r²SCAN gives N in bcc Mo at the Σ = 3 symmetric tilt boundary, GB plane (112), rotation axis [1-10] (solute coverage of one atom per 0.73 nm²) (remark: only its sign was checked against measurements) a Rice-Wang change in work of separation per solute atom, solute left in its as-cleaved position (negative if embrittling) of -0.46 eV and a W_sep(segregated) − W_sep(clean), as-cleaved solute position of -0.10 J/m².